{"formula": "SnGaON", "sg": "Pca2_1", "xc": "r2SCAN+rVV10", "area-normalized exfoliation energy [meV/Å^2]": 22.3, "exfoliation energy per atom [meV/atom]": 40, "ionization potential (IP) of the isolated layer [eV]": 5.83}
{"formula": "4H-SiC", "case": "Pb_{C} defect, Wyckoff site 2b, x = 1/3, y = 2/3, z = 0.44", "xc": "HSE06", "ZPL energy for electron capture by the +1 charge state [eV]": 2.06, "reorganization energy for electron capture by the q = +1 defect [eV]": 0.41, "average vibrational quantum for electron capture by a centre of charge +1 [meV]": 80, "lower bound on the electron–phonon coupling strength (Huang–Rhys S) for electron capture at defect charge +1": 5.2, "classical barrier height Eb for radiationless electron capture at defect charge +1 [eV]": 1.62, "vertical emission energy for radiative electron capture by the +1 state [eV]": 1.64}